Computed values

N₂H₄ adsorbed on Ru(0001) precovered with hexafluoroacetylacetonate at 1.3 per nm², 1.59 nm² cell, hfac: hexafluoroacetylacetonate by r²SCAN+rVV10//rev-vdW-DF2 (remark: the same calculation in rev-vdW-DF2 missed its lab check on clean surfaces) => adsorption energy (negative if bound) -2.66 eV
Si₂Cl₆ adsorbed on Si-terminated CoSi₂(111) precovered with 2.7 ethylcyclopentadienyl (EtCp) per nm², cell cross-section 1.49 nm^2 by r²SCAN+rVV10//rev-vdW-DF2 (remark: the same calculation in rev-vdW-DF2 missed its lab check on clean surfaces) => adsorption energy (negative if bound) -0.46 eV
EtOH adsorbed on GaN(0001), with three F for every four top Ga atoms, molecular adsorbate, areal density 0.95 nm⁻² by rev-vdW-DF2//r²SCAN+rVV10 (remark: not checked against measurements; the slab has an unscreened polarization field; a bond of the surface opens) => adsorption energy (negative if bound) -1.84 eV
HCOOH adsorbed on fluorinated bixbyite Y2O3(111), with 3.1 bridging F per nm², coverage 0.52 per nm², intact by ωB97M-V//r²SCAN+rVV10 (remark: not checked against measurements; at best metastable, as a reacted form is lower in r2SCAN+rVV10) => adsorption energy (negative if bound) -1.41 eV
Al(acac)Cl2 adsorbed on Al/Cu-terminated θ-CuAl2(101), acac: acetylacetonate by RPBE//rev-vdW-DF2 (remark: the same calculation in rev-vdW-DF2 missed its lab check; some starts fell apart, so it may be short-lived) => adsorption energy (negative if bound) 0.69 eV, formation energy (against Al(s), CH4(g), H2O(g), HCl(g) and H2(g)) 2.93 eV
SiCl3I adsorbed on Si/Ti-terminated Ti5Si3(0001) by r²SCAN+rVV10//rev-vdW-DF2 (remark: the same calculation in rev-vdW-DF2 missed its lab check; run without spin, with rev-vdW-DF2's change with spin added; the program warned about an electronic state) => adsorption energy (negative if bound) -2.59 eV, formation energy (against HCl(g), SiH4(g), HI(g) and H2(g)) -5.73 eV
hexafluoroacetylacetone (enol) adsorbed on hydroxylated bixbyite In2O3(111), with 3.4 bridging OH per nm², molecular adsorbate, areal density 0.56 nm⁻² by RPBE-D3//r²SCAN+rVV10 (remark: not checked against measurements; at best metastable, as a reacted form is lower in r2SCAN+rVV10) => adsorption energy (negative if bound) -0.43 eV
atomic Cl adsorbed on Ru/Si-terminated CsCl-type RuSi(110) precovered with 7.2 Cl per nm², 0.97 nm² cell by optB88-vdW//rev-vdW-DF2 (remark: the same calculation in rev-vdW-DF2 missed its lab check on clean surfaces) => adsorption energy (negative if bound) -2.66 eV, change in adsorption energy from the clean surface (positive if weaker) 0.32 eV